NbMo₃S₄Se₄ [P3m1], bromine on the selenium site (site 1 of 4), sublattice concentration 1/12 by PBE+D3(BJ) -> electronic density of states near the Fermi level (within about 0.4 eV) 0.308 states/eV per atom
NbTa₂C₃ [C2/m], (100) surface, 13.3 Å thin film by PW91 (remark: doubtful: it includes the strain energy of another functional's geometry) -> surface formation energy 1.54 J/m^2
Mg4TeSe3 [P-43m], Sb substituting for Se, 1 in 12 by TPSS -> calculated widest DOS gap near the Fermi level E_F 1.287 eV, calculated energy separation between the highest filled and lowest empty states 0.000 eV
θ-Al2Cu [I4/mcm], (100) surface, 6.0 Å film by PBEsol+D3(BJ) (remark: doubtful) -> electronic density of states near the Fermi level (within about 0.2 eV) 0.457 states/eV per atom
CaSrSi [Pnma], (010) surface, 7.3 Å thin film by PBE -> electron affinity 2.80 eV
Al8Se5S3 [Pm], Sn substituting for Al (site 7 of 8), 1 in 16 by RPBE+D3 (remark: doubtful: it includes the strain energy of another functional's geometry) -> energy of substitution 1.55 eV
CoPt2Ni2 [Imm2], (010) surface, 7.2 Å film by PET-OMat-S (machine-learned potential) -> surface formation energy 2.17 J/m^2
AlGaAs₂ [Cm], (010) surface, 4.0 Å thin film by HSE06@PBE -> electron affinity 3.45 eV
glaserite-type NaK₃Se₂O₈ [P3̄m1], niobium on the selenium site, sublattice concentration 1/6 by HSEsol -> calculated widest DOS gap near the Fermi level E_F 5.074 eV, calculated energy separation between the highest filled and lowest empty states 0.000 eV, net spin magnetic moment per cell 1 μB, largest on-site spin moment 0.550 μB
NbTaSe₃ [P2₁/m], (010) surface, 3.4 Å thin film by PBE -> surface formation energy 0.59 J/m^2
NiCo₂Si₆ [P3̄m1], (101̄0) surface, 13.1 Å thin film by PBEsol -> work function Φ 4.94 eV
Ga5AlN4P2 [P3m1] by r²SCAN (remark: doubtful: it includes the strain energy of another functional's geometry) -> ΔE_f -0.48 eV atom⁻¹
C49-TiSi₂, (001) surface, 8.8 Å thin film by revPBE (remark: doubtful: it includes the strain energy of another functional's geometry) -> surface formation energy 1.47 J/m^2
cubic ScN, (001) surface, 20.3 Å thin film by r2SCAN+D3(BJ)-ATM -> VBM depth below vacuum 3.70 eV
NaLiSbNbO₆ [R3], molybdenum on the antimony site, sublattice concentration 1/4 by PBE0 (remark: doubtful) -> calculated widest DOS gap near the Fermi level E_F 2.332 eV
InAl₃B₂P₂As₄ [C2] by PBE+D3(BJ) (remark: doubtful: it includes the strain energy of another functional's geometry) -> energy of mixing ΔE_mix (reference states: In₂BPAs₂ and Al₂BPAs₂, both in space group I4̄m2) 3.948 meV per atom
Ga₂SeS [P3m1] by r²SCAN (remark: doubtful: it includes the strain energy of another functional's geometry) -> ΔE_f -0.72 eV atom⁻¹
HgPb₃SeTe₃ [Amm2] by MACE-MPA-0 (machine-learned potential) -> bulk elastic modulus 22 GPa
rock salt BiLu [Fm3̄m], (001) surface, 6.1 Å thin film by LDA (remark: doubtful: it includes the strain energy of another functional's geometry) -> surface formation energy 0.66 J/m^2
W₃MoS₈ [Imm2], vanadium on the tungsten site (site 1 of 2), sublattice concentration 1/6 by PBE+D3(BJ) -> length of lattice vector a 3.157 Å, b 23.91 Å, c-axis length 5.470 Å, average bond length at the dopant site (6 nearest neighbors) 2.347 Å, atomic volume change ΔΩ/Ω_0 -1.165 %
CoNi2Si6 [I4/mmm], (100) surface, 5.7 Å film by PBEsol (remark: doubtful: it includes the strain energy of another functional's geometry) -> surface formation energy 1.80 J/m^2
RuSe₂ [Pnnm], (100) surface, 4.9 Å thin film by PBEsol -> work function Φ 4.90 eV
A15 Ta₃Sb, neutral oxygen interstitial, cell size N_atoms = 32 by PBE -> largest displacement magnitude among host-lattice atoms 0.211 Å
NaSnN [P63mc], (11-20) surface, 10.0 Å film by r²SCAN -> VBM depth below vacuum 3.58 eV